DFT results

Crystal & Symmetry & System & Method & Workfunction [eV] \\
\hline
orthorhombic CuIrTe2 (120) & No. 58 & - & r2SCAN+rVV10 & 4.63 \\
MnFeCo2 & Fm-3m & (210) surface & DFT (r2SCAN) & 4.12 \\
CaGdPt2 & P4/mmm & (103) surface & DFT (r2SCAN) & 3.22 \\
tetragonal Pt8Al (211) & No. 139 & - & DFT (r2SCAN) & 5.14 \\
L21 Rh2MnSn (111) & - & - & DFT (r2SCAN) & 3.96 \\
Yb3IrC4 & C2/m & (40-1) surface & r2SCAN+rVV10 & 3.01 \\
monoclinic AgCdZnTe3 (11-8) & No. 12 & - & r2SCAN+rVV10 & 5.35 \\
orthorhombic Mn4GeP (010) & No. 62 & - & DFT (r2SCAN) & 4.05 \\
NbFeSb & F-43m & (110) surface, no spin & DFT (r2SCAN) & 4.12 \\
FeV3N4 & P63/mmc & (11-22) surface & DFT (r2SCAN) & 4.00 \\
trigonal HfGa2Al (0001) & No. 164 & - & DFT (r2SCAN) & 4.40 \\
Ir2TlAs2 & I4/mmm & (001) surface & DFT (r2SCAN) & 3.28 \\
Lu6MgPt7 & R-3 & (10-10) surface & DFT (r2SCAN) & 3.47 \\
hexagonal Y5Sn3 (0001) & No. 193 & - & DFT (r2SCAN) & 2.64 \\
Ti3B4C2 & R-3m & (10-17) surface & DFT (r2SCAN) & 4.59 \\
tetragonal SrRu2Sb2 (001) & No. 139 & - & DFT (r2SCAN) & 2.06 \\
orthorhombic La2In3Pb5 (010) & No. 65 & - & DFT (r2SCAN) & 4.17 \\
monoclinic Ir2Ga (001) & No. 10 & - & DFT (r2SCAN) & 4.93 \\
cubic TaAu12 (110) & No. 204 & - & DFT (r2SCAN) & 4.89 \\
tetragonal KU2S2F4 (100) & No. 139 & - & DFT (r2SCAN) & 3.54 \\
GeAs & I4mm & (100) surface & DFT (r2SCAN) & 4.79 \\
alpha-Rh2As (111) & - & - & r2SCAN+rVV10 & 4.77 \\
hexagonal V2Ga2C (0001) & No. 194 & - & DFT (r2SCAN) & 4.25 \\
orthorhombic Ni2PtN (041) & No. 63 & treated as non-magnetic & DFT (PBEsol) & 4.99 \\
rhombohedral LiZrTiTaC2S2 (0001) & No. 166 & - & DFT (r2SCAN) & 2.04 \\
monoclinic V3O (40-1) & No. 12 & - & DFT (r2SCAN) & 2.97 \\
Cu2GeTe2S & Imm2 & (010) surface & DFT (r2SCAN) & 4.92 \\
rhombohedral Ta3C (10-14) & No. 166 & - & DFT (r2SCAN) & 4.44 \\
Sc4TiN4 & I4/m & (001) surface & DFT (r2SCAN) & 2.76 \\
orthorhombic MnPtB (111) & No. 63 & - & DFT (r2SCAN) & 4.90 \\
Ti4S5 & P63/mmc & (0001) surface & r2SCAN+rVV10 & 5.74 \\
orthorhombic Zr2AuN (001) & No. 63 & - & DFT (r2SCAN) & 3.69 \\